We ran rev-vdW-DF2 on CH(ads) → C(ads) + H(ads) on Ru(10-15) (remark: not checked against measurements) and found that its reaction energy at infinite separation of the adsorbed species is -0.01 eV.